Simulation summary

A (100) slab of Ag4Pt5 (space group I4/mmm) (8.5 Å film) was studied in SevenNet-0 (machine-learned potential), where its surface energy equals 1.61 J/m².

Within PET-OMAD-S (machine-learned potential), a (10-10) slab of InZnPd4Sc2 (space group R-3m) (6.5 Å film) is found to have a surface energy of 1.46 J/m².

Within HSE06, a (110) slab of Ga2Ta3Zr (space group Fmm2) (8.9 Å film) (remark: doubtful: it includes the strain energy of another functional's geometry) is found to have a surface energy of 2.40 J/m².

A (100) slab of Ag3Pd (space group Pmmn) (7.0 Å film) was studied in PBEsol, where its surface energy equals 1.14 J/m².

Within LDA, a (100) slab of Pb2AlTi5 (space group I4/mcm) (10.6 Å film) (remark: doubtful: it includes the strain energy of another functional's geometry) is found to have a surface energy of 1.76 J/m².

A (11-20) slab of ZnPtSr (space group P-6m2) (10.8 Å film) was studied in optB88-vdW (remark: doubtful: it includes the strain energy of another functional's geometry), where its surface energy equals 1.00 J/m².

A (010) slab of gadolinium pyrosilicate (space group P21/c) (5.5 Å film) was studied in PBEsol, where its surface energy equals 1.07 J/m².

The (101) surface of W5RuPt4 (space group P4/mmm) (10.8 Å film) was studied in r2SCAN, where its surface energy equals 3.01 J/m².

The (100) surface of FeCo2Pt (space group I-4m2) (3.6 Å film) was studied in EAM (force field), where its surface energy equals 2.50 J/m².

A (0001) slab of Pd6La2P (space group R-3m) (22.6 Å film) was studied in MACE-MPA-0 (machine-learned potential), where its surface energy equals 1.00 J/m².

Within EAM (force field), a (11-20) slab of Pd2Co3Fe (space group P3m1) (3.9 Å film) is found to have a surface energy of 1.97 J/m².

The (010) surface of Cu2CdSiS3Se (space group Cm) (7.7 Å film) was studied in HISS (remark: doubtful: it includes the strain energy of another functional's geometry), where its surface energy equals 0.53 J/m².

A (100) slab of SnAg3 (space group I4/mmm) (6.3 Å film) was studied in PET-MAD-S 1.6 (machine-learned potential), where its surface energy equals 0.81 J/m².

The (0001) surface of AuAl (space group P63/mcm) (4.8 Å film) was studied in vdW-DF2 (remark: doubtful: it includes the strain energy of another functional's geometry), where its surface energy equals 0.37 J/m².

A (100) slab of Zr2HfCa3N6 (space group C2/m) (14.1 Å film) was studied in HSEsol (remark: doubtful: it includes the strain energy of another functional's geometry), where its surface energy equals 1.12 J/m².

Within SevenNet-0 (machine-learned potential), a (010) slab of HfTlS2F (space group P21/m) (12.7 Å film) is found to have a surface energy of 0.43 J/m².

The (11-20) surface of BaCdOPo (space group P63mc) (4.5 Å film) was studied in r2SCAN+D4 (remark: doubtful: it includes the strain energy of another functional's geometry), where its surface energy equals 0.37 J/m².

A (11-20) slab of AlZn3 (space group R-3m) (8.4 Å film) was studied in PBEsol, where its surface energy equals 0.91 J/m².

A (001) slab of dimolybdenum carbide (space group Pnnm) (10.5 Å film) was studied in PBEsol, where its surface energy equals 3.49 J/m².

Within LDA, a (001) slab of lithia (space group P42/mnm) (10.7 Å film) (remark: doubtful: it includes the strain energy of another functional's geometry) is found to have a surface energy of 1.34 J/m².

A (100) slab of WTa4 (space group I4/m) (7.3 Å film) was studied in PET-OMat-S (machine-learned potential), where its surface energy equals 2.84 J/m².

Within LDA, a (010) slab of Sn6S2SeTe3 (space group C2/m) (19.3 Å film) (remark: doubtful: it includes the strain energy of another functional's geometry) is found to have a surface energy of 0.48 J/m².

A (110) slab of Ga2Ni4Y2Sr (space group C2/m) (7.6 Å film) was studied in r2SCAN, where its surface energy equals 1.44 J/m².

Within r2SCAN, the (11-20) surface of BaSrIrGa (space group R3m) (6.5 Å film) is found to have a surface energy of 0.65 J/m².

A (010) slab of Ir3ZrMg2 (space group Cmmm) (20.1 Å film) was studied in optB88-vdW (remark: doubtful: it includes the strain energy of another functional's geometry), where its surface energy equals 2.20 J/m².

Within LDA, the (111) surface of Sc2Ni6B (space group Fm-3m) (8.6 Å film) (remark: doubtful: it includes the strain energy of another functional's geometry) is found to have a surface energy of 2.06 J/m².

Within MACE-MPA-0 (machine-learned potential), a (100) slab of Ti3CN2 (space group P4/nmm) (9.0 Å film) is found to have a surface energy of 2.85 J/m².

Within LDA, a (10-10) slab of tantalum hemicarbide (space group P-31m) (17.1 Å film) (remark: doubtful: it includes the strain energy of another functional's geometry) is found to have a surface energy of 3.91 J/m².

Within PBEsol, a (001) slab of NiTiSc (space group Pnma) (11.0 Å film) is found to have a surface energy of 1.95 J/m².

The (100) surface of SrRuRhSi2 (space group I-4m2) (6.2 Å film) was studied in r2SCAN, where its surface energy equals 1.80 J/m².

Within GAM, a (10-11) slab of Pd4Rh (space group R-3m) (9.4 Å film) (remark: doubtful: it includes the strain energy of another functional's geometry) is found to have a surface energy of 1.39 J/m².

The (110) surface of Cu5Al4 (space group I4/mmm) (22.2 Å film) was studied in BEEF-vdW (remark: doubtful: it includes the strain energy of another functional's geometry), where its surface energy equals 1.41 J/m².